compound & symmetry & system & method & remark & result \\
\hline
InSnCrF6 & P3 & - & MS1 & doubtful: it includes the strain energy of another functional's geometry & formation energy -2.31 eV per atom \\
ordered Hg0.5Zn0.5S & Pmc2_1, #26 & - & Stillinger-Weber (force field) & - & lowest optical phonon at the zone centre (negative if imaginary) 51.33 cm⁻¹ \\
BaCaCoNaN & Imma & - & SevenNet-0 (machine-learned potential) & - & bulk modulus 41 GPa \\
Bi5SbS4Te5 & Cm, #8 & freestanding sheet, 2-layer-thick film & HISS+SOC & - & ionization potential 6.02 eV \\